First-principles data

Task: estimate the PET-OMat-S (machine-learned potential) result for Mn4CuS8 (F-43m) (remark: not the ground state).
Answer: atomic volume 17.4 Å³/atom